Computed values

| Compound | Space group | Case | Theory | Density of states within about 0.2 eV of the Fermi level [states/eV per atom] |
|---|---|---|---|---|
| B4Nb3Ta | Pm-3m, no. 221 | -1.6% axial strain in the [110] direction | DFT-LDA | 0.220 |